Task: estimate the MACE-MPA-0 (machine-learned potential) result for silver at the mercury position in trigonal HgZn3Se4 (P3m1) (site fraction 1/4).
Answer: substitutional energy 0.32 eV